DFT results

wurtzite AlN (P63mc), Re on Al's site, charge +2, 2 unpaired electrons, no free-carrier scattering, averaged over directions
functional: r²SCAN + T-matrix and Boltzmann transport
remark: this method missed its lab check on dopants that give free carriers; the defect's scattering is probably a little low; leaves out scattering by the defect's spin or reorientation
phonon thermal conductivity at 300 K and a defect density of 1 × 10¹⁷ cm⁻³: 340 W/(m·K)
lattice thermal conductivity κL (300 K, 1e18 defects/cm³): 317 W/(m·K)
phonon thermal conductivity at 300 K and a defect density of 1 × 10¹⁹ cm⁻³: 237 W/(m·K)
κ_latt(300 K) at a defect concentration of 1×10²⁰ cm⁻³: 101 W/(m·K)
lattice part of the thermal conductivity at 300 K with 1 × 10²¹ defects per cm³: 24.8 W/(m·K)

GaInZnO4 (R3m), O-site P, ordered model, (3 Ga + 1 Zn)-coordinated O site, charge +1, P relaxed off the site, no free-carrier scattering, averaged over directions
functional: r²SCAN + T-matrix and Boltzmann transport
remark: this method missed its lab check on dopants that give free carriers; the defect's scattering is probably a little low; the real, disordered material conducts heat much less well
phonon thermal conductivity at 300 K and a defect density of 1 × 10¹⁷ cm⁻³: 24.8 W/(m·K)
lattice thermal conductivity κL (300 K, 1e18 defects/cm³): 24.7 W/(m·K)
phonon thermal conductivity at 300 K and a defect density of 1 × 10¹⁹ cm⁻³: 23.7 W/(m·K)
κ_latt(300 K) at a defect concentration of 1×10²⁰ cm⁻³: 18.8 W/(m·K)
lattice part of the thermal conductivity at 300 K with 1 × 10²¹ defects per cm³: 10.3 W/(m·K)

4H-SiC (P63mc), V on Si's site, 4H polytype, quasi-cubic (k) Si site, charge +1, no free-carrier scattering, averaged over directions
functional: r²SCAN + T-matrix and Boltzmann transport
remark: this method missed its lab check on dopants that give free carriers; the defect's scattering is probably a little low
phonon thermal conductivity at 300 K and a defect density of 1 × 10¹⁷ cm⁻³: 428 W/(m·K)
lattice thermal conductivity κL (300 K, 1e18 defects/cm³): 423 W/(m·K)
phonon thermal conductivity at 300 K and a defect density of 1 × 10¹⁹ cm⁻³: 382 W/(m·K)
κ_latt(300 K) at a defect concentration of 1×10²⁰ cm⁻³: 250 W/(m·K)
lattice part of the thermal conductivity at 300 K with 1 × 10²¹ defects per cm³: 112 W/(m·K)

beta-Ga2O3, Ga-site Y, octahedral Ga site, neutral, 1e20 defects/cm³, axes b < c < a
functional: PBEsol (partly with r²SCAN force constants) + T-matrix and Boltzmann transport
remark: the same calculation in r2SCAN missed its lab check
κph (∥ a, 300 K): 10.5 W/(m·K)
κph (∥ b, T = 300 K): 17.6 W/(m·K)
κ_lat normal to the ab plane at 300 K: 13.3 W/(m·K)

c-BN, B-site W, charge +1, 2 unpaired electrons, no free-carrier scattering, 1e20 defects/cm³
functional: r²SCAN + T-matrix and Boltzmann transport
remark: this method missed its lab check on dopants that give free carriers; the defect's scattering is probably a little low; leaves out scattering by the defect's spin or reorientation
lattice thermal conductivity κL at 300 K including only the force-constant perturbation of the defect: 357 W/(m·K)

wurtzite GaN, interstitial H atom, charge +1, no free-carrier scattering, averaged over directions
functional: HSE06 (partly with r²SCAN force constants) + T-matrix and Boltzmann transport
remark: the same calculation in r2SCAN missed its lab check on dopants that give free carriers; the defect's scattering is probably a little low; rough, as an atom is too loosely held to be harmonic
phonon thermal conductivity at 300 K and a defect density of 1 × 10¹⁷ cm⁻³: 237 W/(m·K)
lattice thermal conductivity κL (300 K, 1e18 defects/cm³): 228 W/(m·K)
phonon thermal conductivity at 300 K and a defect density of 1 × 10¹⁹ cm⁻³: 186 W/(m·K)
κ_latt(300 K) at a defect concentration of 1×10²⁰ cm⁻³: 99.8 W/(m·K)
lattice part of the thermal conductivity at 300 K with 1 × 10²¹ defects per cm³: 40.4 W/(m·K)

C (Fd-3m), Cu on C's site, neutral, 3 unpaired electrons, 1e20 defects/cm³
functional: HSE06 (partly with r²SCAN force constants) + T-matrix and Boltzmann transport
remark: the same calculation in r2SCAN missed its lab check; leaves out scattering by the defect's spin or reorientation; from a small supercell, whose images affect the defect strongly
κ_lat at 300 K with the defects modeled as pure mass disorder: 703 W/(m·K)
lattice thermal conductivity κL at 300 K including only the force-constant perturbation of the defect: 967 W/(m·K)

beta-Si3N4, N-site As, 6h N site, neutral, As relaxed off the site, 1e20 defects/cm³, averaged over directions
functional: HSE06 (partly with r²SCAN force constants) + T-matrix and Boltzmann transport
remark: the same calculation in r2SCAN missed its lab check; may not be converged in the phonon mesh; this method makes the pure crystal's conductivity far too high
300 K lattice thermal conductivity with phonon MFPs boundary-limited to 20 nm: 17.4 W/(m·K)
300 K lattice thermal conductivity with phonon MFPs boundary-limited to 100 nm: 31.1 W/(m·K)
300 K lattice thermal conductivity with phonon MFPs boundary-limited to 1000 nm: 47.4 W/(m·K)